Task: estimate the HSE result for a magnesium substitutional on silicon in 4H-SiC [P6<sub>3</sub>mc] (quasi-cubic Si site, spin moment 1 μB in charge state -1 and 0 μB in charge state -2).
Answer: (2-/-) thermodynamic transition level above the valence band edge 1.15 eV and (2-/-) thermodynamic transition level below the conduction band edge 1.99 eV

Task: estimate the DD-RSH-CAM result for As on In's site in zinc-blende InSb [F-43m] (remark: an unsure finite-size correction; a lower state may be missing; spin-orbit coupling matters here, and is left out; this method missed its lab check).
Answer: (0/+) thermodynamic transition level above the valence band edge 0.34 eV and (0/+) thermodynamic transition level below the conduction band edge 0.10 eV

Q: What does r2SCAN with HSE06 band edges give for a carbon interstitial in Al<sub>7</sub>GaN<sub>8</sub> [Cm] (ordered phase of the alloy) (remark: a lower state may be missing; the host's gap may be too narrow)?
A: The (+/2+) thermodynamic transition level above the valence band edge is 1.89 eV, the (+/2+) thermodynamic transition level below the conduction band edge is 3.34 eV, the (0/+) thermodynamic transition level above the valence band edge is 2.97 eV, the (0/+) thermodynamic transition level below the conduction band edge is 2.26 eV, the (-/0) thermodynamic transition level above the valence band edge is 3.55 eV and the (-/0) thermodynamic transition level below the conduction band edge is 1.68 eV.

Q: What does HSE give for interstitial Na in h-BN [P63/mmc] (remark: a lower state may be missing; the host's gap may be too narrow; this method missed its lab check)?
A: The (0/+) thermodynamic transition level above the valence band edge is 5.26 eV and the (0/+) thermodynamic transition level below the conduction band edge is 0.25 eV.

Q: What does r2SCAN+rVV10 give for Sb on W's site in free-standing monolayer 2H-WS2 (remark: such values missed their lab check)?
A: The (0/+) thermodynamic transition level above the valence band edge is -0.02 eV, the (0/+) thermodynamic transition level below the conduction band edge is 1.99 eV, the charge-state transition energy E(+1/0) on the absolute vacuum scale is -5.97 eV, the (-/0) thermodynamic transition level above the valence band edge is 0.93 eV, the (-/0) thermodynamic transition level below the conduction band edge is 1.05 eV and the charge-state transition energy E(0/-1) on the absolute vacuum scale is -5.02 eV.

Task: estimate the r²SCAN result for interstitial O in amorphous In-Ga-Zn-O with an In:Ga:Zn atomic ratio of 10:1:1 (site hosting a peroxo group at defect charge 0, one O having In and Ga neighbors at 2.12 and 2.15 Å respectively, its partner two In at 2.17 and 2.18 Å) (remark: a learned potential made the glass; not checked against measurements, and a related check on crystals missed; one site in one model).
Answer: (2-/0) thermodynamic transition level above the valence band edge 0.45 eV

Task: estimate the HSE result for a sodium substitutional on aluminum in 2H-AlN (remark: the host's gap may be too narrow).
Answer: (2-/-) thermodynamic transition level above the valence band edge 1.82 eV and (2-/-) thermodynamic transition level below the conduction band edge 3.78 eV

Q: What does r2SCAN with HSE06 band edges give for an indium substitutional on scandium in cubic Sc<sub>2</sub>O<sub>3</sub> [Ia-3] (Wyckoff 8a site, 6-fold coordinated by O, mean neighbour distance 2.12 Å) (remark: the host's gap may be too narrow)?
A: The (2-/0) thermodynamic transition level above the valence band edge is 5.18 eV and the (2-/0) thermodynamic transition level below the conduction band edge is 0.51 eV.